We ran r2SCAN meta-GGA on CaGeO8Te2 (space group R-3m) and found that its N(E) within ~0.4 eV of E_F is 0.215 states/eV per atom. We ran r2SCAN meta-GGA on Ag2PtTi (space group P4/mmm) and found that its net magnetization is 0.37 Bohr magnetons per atom. When MgO4V2 (space group Cmcm) (NM calculation) is calculated with HSE12s (remark: doubtful), the computed band gap is 0.96 eV. When lithium oxide (space group Pnma) (+0.75% uniaxial strain parallel to [001]) is calculated with r2SCAN meta-GGA, the computed minimum direct band gap is 6.745 eV. We ran HSE06 hybrid DFT on Ag2F8Sr (space group I422) and found that its formation energy is -1.88 eV atom⁻¹. When Ga2HfMg2Rh2Zr (space group Fmm2) is calculated with r2SCAN meta-GGA, the density is 7.940 g/cm3, the mean NN distance is 2.731 Å, the a is 9.237 Å, the b-axis length is 9.323 Å and the unit-cell edge length c is 12.89 Å. When Br6CdSn2 (space group P-31m) is calculated with rev-vdW-DF2, the computed band gap is 2.17 eV. We ran r2SCAN meta-GGA on K4Cd4As2BiSb (space group I4mm) and found that its volume is 30.3 Å³ per atom. When Mg2O6SbSc (space group R3) is calculated with GGA-PBEsol, the formation energy is -2.62 eV atom⁻¹. When Au2CaMn (space group Fm-3m) is calculated with r2SCAN+SOC, the N(E) within ~0.2 eV of E_F is 0.442 states/eV per atom, the largest on-site spin moment is 4.304 Bohr magnetons and the largest magnitude of the atomic orbital moment μ_L is 0.023 Bohr magnetons. When Ni5Zn (space group R32) is calculated with PET-OMat-S (machine-learned potential), the volume is 11.2 Å³ per atom. We ran HSE06 hybrid DFT on Nb2MnIr3 (space group Cmmm) (spins parallel) and found that its computed band gap is 0.00 eV. When NaNbO2 (space group P-6m2) is calculated with HISS+SOC, the lowest optical phonon frequency at Γ (imaginary shown as negative) is 140.7 cm^-1. When Co2Ni4PdPt (space group P-4m2) is calculated with SevenNet-l3i5 (machine-learned potential), the incompressibility is 205 GPa. We ran OFR2 on HfCr2In (space group P4/mmm) (remark: not the ground state) and found that its net magnetization is 1.21 Bohr magnetons per atom. We ran r2SCAN meta-GGA on NaSSeY (space group R3m) (shear strain of +3% between the [0001] and [1-100] directions) and found that its computed minimum direct band gap is 3.236 eV.